[r2SCAN+U] monoclinic BaFeP2O8 (C2/m, monoclinic): formation energy = -2.47 eV/atom
[Boltzmann equation in r2SCAN] rhombohedral LaTlSe2 (R-3m, rhombohedral): share of the lattice thermal conductivity that is tunnelling between modes at 300 K by the Boltzmann equation in r2SCAN = 6.44 %, ratio of the best direction's lattice thermal conductivity to the worst's at 300 K by the Boltzmann equation in r2SCAN = 1.63, lattice thermal conductivity in its worst direction at 300 K by the Boltzmann equation in r2SCAN = 0.77 W/(m K), mean width of the phonons, as a share of their frequency, in r2SCAN at 300 K = 3.7 %, mean lattice thermal conductivity in r2SCAN at 300 K = 1.09 W/(m K)
[r2SCAN+U with the gap of HSE06, with independent particles] NiO (Fm-3m): film's extinction coefficient k at 193 nm = 1.54, film's refractive index n at 193 nm = 1.40
[DFT-r2SCAN] rhombohedral HfLa6O12 (10-11) surface (R-3, rhombohedral): work function = 4.51 eV
[r2SCAN, for the best-conducting or the mean polarisation] Heusler GaMnCo2 (remark: above a zero of ε1 at 0.93 eV that is too damped to count): energy of the lowest plasmon for the best-conducting or the mean polarisation = 16.21 eV
[DFT-r2SCAN] orthorhombic PtSrO3 (010) surface (Cmcm, orthorhombic): surface energy = 1.49 J/m2
[r2SCAN+U] Bi3V16O32 (P1): density = 5.57 g/cm³, energy above competing phases = 13 meV/atom
[DFT-HSE06] orthorhombic KN5 (Cmcm, orthorhombic): theoretical least direct gap = 7.01 eV
[r2SCAN, from the elastic constants] tetragonal ordered Mg0.25Hg0.5Cd0.25S (I-42m, tetragonal): longitudinal sound speed of a polycrystal = 3.82 km/s, shear sound speed of a polycrystal = 1.72 km/s, Debye temperature from the elastic constants = 195 K
[DD-RSH-CAM with spin-orbit coupling] Lu2ZrO5 (C2/c): theoretical excess of the least direct gap over the band gap by DD-RSH-CAM = 0.10 eV
[r2SCAN+rVV10] tetragonal NbCu2AgSe4 (P-42m, tetragonal): shear modulus = 19 GPa, Young's modulus = 48 GPa
[DFT-r2SCAN] tetragonal Al3Fe4Si (P4/mmm, tetragonal): formation energy = -0.23 eV/atom